Computed values

- Zr2Ta2WC5 (space group C2/m), neutral C vacancy (next to 2 Ta and 4 Zr), 30-atom cell: DFT (r2SCAN) average nearest-neighbor outward relaxation at the defect site 0.073 Å, largest host-atom relaxation distance 0.160 Å
- Cu3GaHf2 (space group Fmmm), neutral gallium-on-hafnium antisite (next to 10 Cu, 2 Ga and 2 Hf), supercell size: 36 atoms: DFT (r2SCAN) average nearest-neighbor outward relaxation at the defect site -0.013 Å, largest host-atom relaxation distance 0.092 Å
- CaPd6Y (space group P4/mmm), neutral yttrium-on-palladium antisite (next to 4 Ca and 8 Pd), supercell size: 32 atoms: DFT (r2SCAN) average nearest-neighbor outward relaxation at the defect site 0.063 Å, largest host-atom relaxation distance 0.223 Å
- HfMo2Si8W (space group Cmmm), neutral silicon vacancy defect (next to 2 Hf, 1 Mo, 9 Si and 2 W), supercell size: 24 atoms: DFT (r2SCAN) average nearest-neighbor outward relaxation at the defect site -0.004 Å, largest host-atom relaxation distance 0.099 Å
- Ag3Pd4Te (space group I4/mmm), neutral silver vacancy defect (14-fold site), supercell size: 32 atoms: DFT (r2SCAN) average nearest-neighbor outward relaxation at the defect site -0.056 Å, largest host-atom relaxation distance 0.179 Å
- Cu14SnZn (space group Amm2), neutral copper vacancy defect (site 5 of 7), supercell size: 48 atoms: DFT (r2SCAN) average nearest-neighbor outward relaxation at the defect site -0.020 Å, largest host-atom relaxation distance 0.049 Å
- Co4Ga3Mn (space group R-3m), neutral manganese vacancy defect, supercell size: 32 atoms: DFT (r2SCAN) average nearest-neighbor outward relaxation at the defect site -0.063 Å, largest host-atom relaxation distance 0.179 Å
- AsBr2IZn3 (space group Pm), neutral iodine-on-bromine antisite (2-fold site), supercell size: 28 atoms: DFT (r2SCAN) average nearest-neighbor outward relaxation at the defect site 0.057 Å, largest host-atom relaxation distance 0.105 Å